Compound	System	Method	Remark	Result
gaseous MeCpH	name: 1-methylcyclopentadiene	binary-encounter-Bethe (BEB) theory on Hartree-Fock orbitals with an ωB97M-V threshold	not checked against measurements	total ionization cross section at an incident electron energy of 70 eV 13.9 Å²; total ionization cross section at an incident electron energy of 100 eV 13.5 Å²; total ionization cross section at an incident electron energy of 200 eV 10.7 Å²; total ionization cross section at an incident electron energy of 500 eV 6.23 Å²; total ionization cross section at an incident electron energy of 1000 eV 3.77 Å²
reaction Rh(CH2CHCHCH2)(Cp)* → Rh(CH2CHCHCH2)* + (Cp)* on Rh(111)	-	r2SCAN+rVV10//rev-vdW-DF2	this method puts whole depositions too far uphill; the slab's lower magnetic state isn't used	energy of reaction with all species adsorbed separately -0.69 eV